Simulation summary

BeCd2Zn2Te5 in Imm2 | r2SCAN meta-GGA | computed smallest valence-to-conduction band gap at the same k-point: 1.665 eV
WRu3Si2 in P4/mmm | DFT (PBEsol) | softest optical mode frequency at q = 0 (negative if unstable): 82.59 cm⁻¹ | phonon-limited basal-plane resistivity at 300 K: 12.26 uOhm cm | c-axis electron-phonon resistivity at 300 K: 35.74 uOhm cm | electron-phonon mass enhancement parameter λ: 0.712 | electronic mean free path ℓ at 300 K: 10.97 nm
Si2Se in Cmcm, 2 GPa | r²SCAN+rVV10 | mean atomic volume: 21.8 A^3/atom
CaZrPd2 in P4/mmm | SevenNet-l3i5 (machine-learned potential) | softest optical mode frequency at q = 0 (negative if unstable): 67.73 cm⁻¹
SrO in P6_3/mmc, starting from the P63/mmc structure | r²SCAN+D3(BJ) | softest optical mode frequency at q = 0 (negative if unstable): 125.4 cm⁻¹ | mean high-frequency relative permittivity: 3.161 | directionally averaged long-wavelength refractive index: 1.778 | linear birefringence (e-ray index minus o-ray index): 0.005; vs observed: SrO (Fm-3m): electronic permittivity 3.31 (square of refractive index, labelled sodium D line), refractive index 1.87 (at 589.3 nm, 293 K)
CdBe3SeTe3 in Amm2 | PBEsol+D3(BJ) | formation energy: -0.34 eV atom⁻¹
In3Al3P5Bi in P3m1 | r2SCAN meta-GGA | mass per unit volume: 4.437 g/cm^3 | nearest-neighbor distance averaged over all atoms: 2.477 Å | cell parameter a: 4.082 Å | unit-cell parameter c: 20.47 Å | avg. NN distance at the Bi site (4 neighbors): 2.776 Å
Nb5MoC3N3 in P3m1 | MS0 | formation energy: -0.69 eV atom⁻¹
ordered Sc0.5Al0.5N in R-3m, shear strain of +4.5% between the [1-100] and [11-20] directions | HSE06 hybrid DFT | computed smallest valence-to-conduction band gap at the same k-point: 3.804 eV
Bi4Te3O4 in Amm2, on the lattice of Bi4Se3O4 | SevenNet-l3i5 (machine-learned potential) (remark: without LO-TO splitting) | ω_max(Γ): 399 cm⁻¹
Mg3ZrAg4 in P4/mmm | MACE-MPA-0 (machine-learned potential) | softest optical mode frequency at q = 0 (negative if unstable): 51.33 cm⁻¹
CsLi2As in Pmmn | PET-OMat-S (machine-learned potential) | formation energy: -0.59 eV atom⁻¹
Ca2Co3Au in R-3m, under biaxial strain of -1% in the (10-10) plane | HSE06 hybrid DFT | computed band gap: 0.00 eV
TiRuAl2 in P-6m2 | DFT-LDA | DOS near EF (about ±0.2 eV): 0.629 states/eV per atom | average band velocity magnitude at EF: 3.280 10⁵ m/s | Voigt–Reuss–Hill shear modulus: 86.64 GPa | Young's modulus E in the Hill approximation: 219.1 GPa | C11: 238.3 GPa | C12: 102.4 GPa
HfMoSi2C4 in P3m1, under biaxial strain of -2% in the (0001) plane | HSE03 | mean atomic volume: 11.9 A^3/atom
Sn2Si3 in Imm2 | r2SCAN meta-GGA | cell parameter a: 4.136 Å | unit-cell edge length b: 4.167 Å | unit-cell parameter c: 29.67 Å | mass per unit volume: 4.179 g/cm^3 | nearest-neighbor distance averaged over all atoms: 2.504 Å | average distance d_avg from Si to the 4 nearest atoms: 2.507 Å